Calculated properties

Ga3GdO6 (space group C2/m) by DFT (PBEsol) (remark: doubtful: the cell and its end members may not have kept one structure) → energy relative to the composition-weighted average of Ga2O3 and Gd2O3 in their C2/m forms 74.31 meV/atom